Crystal  Space group  System  Functional  Calculated electronic band gap [eV]
Ga₃AlPN₃  Pm, no. 6  +1.6% uniaxial strain along [100]  HSE  0.64